First-principles data

| formula | system | theory | remark | result |
|---|---|---|---|---|
| TiN(111):NH (one NH in each N site of the next layer to grow) | reaction N-H* + HfCl4 → N-HfCl3* + HCl, surface cell area 0.93 nm² | r2SCAN+rVV10 | - | Hf–N bond length of the newly formed bond in the product 2.11 Å |
| AlN(0001), with NH2 on three in four of the top Al atoms and NH3 on the rest | reaction N-H* + HfCp2Me2 → N-Hf(C5H5)Me2* + CpH (HfCp2Me2 = bis(cyclopentadienyl)dimethylhafnium), 1.00 nm² cell | r2SCAN+rVV10 | other bonds change too; the polar slab has an unscreened field | Hf–N bond length of the newly formed bond in the product 2.36 Å |
| amorphous Si₃N₄ surface with 4.3 F atoms and 4.3 NH groups per nm² | reaction HfCp(NMe2)3 → Hf(C5H5)(NMe2)2* + NMe2* (opening one of the surface's Si-N bonds; HfCp(NMe2)3 = (cyclopentadienyl)tris(dimethylamido)hafnium), surface cell area 1.16 nm² | r2SCAN+rVV10 | its edge-sharing tetrahedra may be unusually reactive; one patch of a glass that a learned potential made; the slab has a lower form | Hf–N bond length of the newly formed bond in the product 2.10 Å; N–Si bond length of the newly formed bond in the product 1.71 Å |
| amorphous HfO₂ with 6.7×10¹⁴ OH/cm² | reaction OH* + benzotriazole → C6H4N3* + H2O, surface cell area 1.19 nm² | r2SCAN+rVV10 | one patch of a glass that a learned potential made; other bonds change too | Hf–N bond length of the newly formed bond in the product 2.33 Å |